{"compound": "In3AlO4", "space_group": "Amm2", "method": "DFT-r2SCAN", "elastic Debye temperature [K]": 305.7}
{"compound": "GaScN2", "space_group": "C2/m", "system": "neutral gallium vacancy (V_Ga), 32-atom supercell, elemental reference states", "method": "r2SCAN+D3(BJ)-ATM", "formation energy [eV]": 5.70}
{"compound": "TiRh3", "system": "(111) film, about 13 Å thick, with Zn for the outermost Rh", "method": "DFT-PBEsol", "mean distance to the nearest neighbour [Å]": 2.540, "height between the outermost atoms [Å]": 11.12, "distance from a replaced site to the nearest atom of the rest of the film [Å]": 2.676}
{"compound": "Ag6La5Sr", "system": "(010)-oriented slab, approx. thickness: 8 Å, orientation: {110} (parent cubic basis), substitution: Cu for outermost Ag", "method": "DFT-PBEsol", "density of states within about 0.2 eV of the Fermi level [states/eV per atom]": 1.096}
{"compound": "AlSr", "space_group": "Cmcm", "system": "neutral aluminum vacancy (V_Al) (10-fold site), supercell size: 32 atoms", "method": "DFT-PBEsol", "density of states within about 0.4 eV of the Fermi level [states/eV per atom]": 0.728}
{"compound": "Cu4La2GeSb3", "space_group": "P-4m2", "method": "r2SCAN+SOC", "density of states within about 0.4 eV of the Fermi level [states/eV per atom]": 0.195}
{"compound": "CTAS (Ca3Al3Si2TaO14)", "system": "neutral oxygen vacancy (V_O) (next to 1 Al and 1 Si), 46-atom supercell, elemental reference states", "method": "SevenNet-0 (machine-learned potential)", "formation energy [eV]": 6.17}
{"compound": "K3SeO4F", "space_group": "I4/mcm", "system": "chlorine on the fluorine site (Cl_F), substitution level 1/4", "method": "DD-RSH-CAM", "computed widest gap near the Fermi level [eV]": 9.072, "computed gap between filled and empty levels [eV]": 9.072}